Calculated properties

We ran r2SCAN on tetragonal HfRhPt₂ (space group P4/mmm, tetragonal) and found that its states at the Fermi level per eV per atom of its element (Hf 5d) is 0.12, its states at the Fermi level per eV per atom of its element (Rh 4d) is 1.16 and its states at the Fermi level per eV per atom of its element (Pt 5d) is 0.71. When Cu8Ga2Al (space group C2/m) is calculated with r2SCAN, the states at the Fermi level per eV per atom of its element (Cu 3d) is 0.092, the states at the Fermi level per eV per atom of its element (Ga 4s) is 0.067, the states at the Fermi level per eV per atom of its element (Ga 4p) is 0.40 and the states at the Fermi level per eV per atom of its element (Al 3p) is 0.45. We ran r2SCAN on orthorhombic Cr₂MnCo (space group Pmmm, orthorhombic) and found that its states at the Fermi level per eV per atom of its element (Cr 3d) is 0.38, its states at the Fermi level per eV per atom of its element (Mn 3d) is 0.33 and its states at the Fermi level per eV per atom of its element (Co 3d) is 0.47. We ran r2SCAN on Ti3Si (space group Pm-3m) and found that its states at the Fermi level per eV per atom of its element (Ti 3d) is 0.90 and its states at the Fermi level per eV per atom of its element (Si 3p) is 0.30.